{"compound": "Hg2SbPO4I2", "space_group": "Pm", "method": "r2SCAN+D3(BJ)", "highest zone-centre vibration of the computed cell [cm⁻¹]": 818.0}
{"compound": "ordered Si0.5Ge0.5", "space_group": "Fmmm, No. 69", "system": "2 GPa", "method": "LDA", "volume [Å³ per atom]": 21.6}
{"compound": "ordered Mg0.5Zn0.5Te", "space_group": "P-4m2, No. 115", "system": "under uniaxial strain of +2.4% in the [001] direction", "method": "LDA", "volume [Å³ per atom]": 29.8}
{"compound": "AgSbF4", "space_group": "P4/mmm, No. 123", "method": "SevenNet-l3i5 (machine-learned potential)", "formation energy [eV per atom]": -1.88}
{"compound": "Ni5SiAs", "space_group": "P4/mmm, No. 123", "system": "under uniaxial strain of -0.5% in the [001] direction", "method": "r2SCAN", "lowest optical phonon at the zone centre (negative if imaginary) [cm⁻¹]": 149.0}
{"compound": "SnPb2CGe2", "space_group": "I-4m2, No. 119", "method": "PBEsol+D3(BJ)", "density of states within about 0.2 eV of the Fermi level [states/eV per atom]": 0.276}
{"compound": "ZrV5Sn2", "space_group": "P-4m2, No. 115", "method": "PET-OMat-S (machine-learned potential)", "elastic constant C44 [GPa]": 20.42, "Poisson's ratio (Hill average)": 0.357, "longitudinal speed of sound in a polycrystal [km/s]": 4.878, "transverse speed of sound in a polycrystal [km/s]": 2.298, "elastic Debye temperature [K]": 302.2}
{"compound": "Ga3AlSb2As2", "space_group": "Pm, No. 6", "method": "PBEsol", "bulk modulus [GPa]": 60}